When the gas-phase reaction Si(NMe2)2(OiPr)2 → Si(NMe2)2(OiPr) + OiPr is calculated with ωB97M(2)//PBE0-D3(BJ) (remark: not checked against measurements), the bond dissociation energy at 298 K (as an enthalpy) is 524.4 kJ mol⁻¹.
When lacunar spinel GaTa₄Se₈ (r2SCAN-relaxed structure) is calculated with r2SCAN + Boltzmann transport with a constant mean free path (remark: not checked against measurements), the orbital MR (B ⊥ I, Bλ = 100 T nm, three-axis average) is 0.90 %, the orbital MR (B ⊥ I, Bλ = 1000 T nm, three-axis average) is 32 %, the longitudinal orbital magnetoresistance Δρ/ρ at Bℓ = 100 T nm, averaged over three axes is 0.20 % and the longitudinal orbital magnetoresistance Δρ/ρ at Bℓ = 1000 T nm, averaged over three axes is 3.0 %.
We ran rev-vdW-DF2 on SiH₃Cl(a) → SiH₂Cl(a) + H(a) on Si-terminated C54-TiSi₂(111) with 8.8 atoms/nm² of predeposited Si (slab cell with a surface area of 1.36 nm²) (remark: this method missed its lab check on clean surfaces' barriers) and found that its forward barrier E_a,fwd, referenced to the adsorbed reactant is 0.94 eV, its E_TS − E(separately adsorbed products) is 1.46 eV and its energy of the activated complex relative to the reactant in the gas phase is 0.62 eV.
When Mo(CH3C(CH2)(CH3)N)((CH3)3CN) adsorbed on Mo/N-terminated β-Mo2N(001) is calculated with rev-vdW-DF2 (remark: the program warned about an electronic state), the nearest-neighbour distance from adsorbate Mo to surface Mo is 2.65 Å, the nearest surface Mo distance from adsorbate C is 2.23 Å, the nearest surface Mo distance from adsorbate N is 2.05 Å, the r_max(C–C), adsorbate-internal bonds is 1.56 Å, the Mo–N bond length in the adsorbate is 1.93 Å and the C–N bond length in the adsorbate is 1.46 Å.
When the complex formed by a W substitutional on In and a Ga vacancy defect in InGaZnO₄ in P2/m (Ga and Zn ordered in rows, charge +2, spin 1, on the In site with 6 O at a mean 2.19 Å, about C1 symmetry, nucleus: In with 6 O at 2.11 to 2.29 Å, 4.99 Å from the atom with the most spin) is calculated with DFT-HSE06, the C_Q(¹¹⁵In) is 214 MHz, the η_EFG is 0.71, the spin-up minus spin-down electron count in the atom's Voronoi cell is -0.001 electrons and the site-projected net spin of p character (PAW sphere) is -0.001 electrons.
When Sn in place of Nb at the 180° domain wall on (11-20) in R3c LiNbO3 (the Y wall, charge -1, defect at (0.5, 0.5, 0.5) of the non-polar parent's rhombohedral cell, one defect per 82 Å² of wall) is calculated with HSE06 on r2SCAN+rVV10 geometries (remark: not checked against measurements; uncorrected for its images' field, which can attract the wall), the E_b (wall step through the defect, easier direction) is 0.108 eV, the barrier to the wall stepping through the defect in the less favorable direction is 0.109 eV, the overall barrier to wall passage through the defect, lower-barrier direction is 0.385 eV and the overall activation energy for the domain wall to cross the defect, harder direction is 0.390 eV.
We ran HSE06 (partly with r2SCAN force constants) + T-matrix and Boltzmann transport on a C substitutional on O in sapphire (Al₂O₃) (q = -1, 1 unpaired spin, defect density 1e20 cm⁻³, without phonon-carrier scattering) (remark: the same calculation in r2SCAN missed its lab check on dopants that give free carriers; leaves out scattering by the defect's spin or reorientation) and found that its mean phonon-defect scattering rate at 2 THz (mass perturbation only) is 0.0015 ns⁻¹, its mean phonon-defect scattering rate at 3 THz (mass perturbation only) is 0.0075 ns⁻¹, its mean phonon-defect scattering rate at 4 THz (mass perturbation only) is 0.023 ns⁻¹, its mean phonon-defect scattering rate at 6 THz (mass perturbation only) is 0.12 ns⁻¹, its mean phonon-defect scattering rate at 8 THz (mass perturbation only) is 0.26 ns⁻¹ and its mean phonon-defect scattering rate at 12 THz (mass perturbation only) is 5.7 ns⁻¹.
When the Al₃Ta(110) slab with one Si atom substituted at the Ta site 1.3 Å below its Al-terminated surface (Si shifts off the site during geometry optimization) is calculated with rev-vdW-DF2, the height of the silicon atom over the uppermost atoms of the pristine surface is -0.37 Å, the off-centre displacement of the silicon atom is 0.89 Å, the minimum Si–Al interatomic distance is 2.66 Å, the Bader charge on Si is -1.29 e and the maximum host-atom displacement Δr_max is 0.18 Å.
We ran ωB97M-V//ωB97X-D3(BJ) on the gas-phase ligand exchange Rh(acac)(cod) + AlH3 → RhH(cod) + AlH2(acac) (acac: acetylacetonate, cod: 1,5-cyclooctadiene) and found that its κ_Eckart (highest TS, 100 °C) is 1, its κ_Eckart (highest TS, 200 °C) is 1, its κ_Eckart (highest TS, 300 °C) is 1 and its κ_Eckart (highest TS, 400 °C) is 1.
We ran DFT-r2SCAN on P63mc ZnO containing 2.6×10²¹ cm⁻³ of Sc_Zn substitutional defects (6.25% of Zn sites) (neutral dopants on a regular lattice, r2SCAN cell of the dopant-free crystal, SOC off) (remark: not checked against measurements) and found that its dopant-induced energy shift of the lowest-lying state split from the valence-band edge is -0.598 eV, its weight of the lowest split VBM level in the spectral function is 9 %, its ΔE on doping of the 2nd-lowest split VBM level is -0.016 eV and its spectral weight of the second-lowest VBM-derived level is 75 %.
When an O atom (bonded to 3 Ga; 3.79 Å from the defect) at an O vacancy (charge 0; the missing O was bonded to 3 Ga; nearest metals Ga at 1.5 Å, Ga at 1.8 Å, Ga at 2.1 Å, Ga at 3.2 Å and Ga at 3.5 Å) in amorphous oxide of In and Ga in the atomic ratio 1:5 is calculated with LAK on r2SCAN geometries (remark: such values missed their lab check; a learned potential made the glass), the ¹⁷O NMR quadrupolar coupling parameter C_Q is 4.67 MHz.
When decohesion between adjacent (101) planes in NiSi in Pnma (MnP-type, b < a < c, cleaved between atomic layers 0.71 Å apart, both faces Si-terminated) is calculated with DFT-r2SCAN, the unrelaxed separation energy at an opening displacement of 0.15 Å is 0.137 J m⁻², the unrelaxed separation energy at an opening displacement of 0.3 Å is 0.469 J m⁻², the unrelaxed separation energy at an opening displacement of 0.45 Å is 0.902 J m⁻², the unrelaxed separation energy at an opening displacement of 0.6 Å is 1.378 J m⁻², the unrelaxed separation energy at an opening displacement of 0.8 Å is 2.004 J m⁻² and the unrelaxed separation energy at an opening displacement of 1.05 Å is 2.690 J m⁻².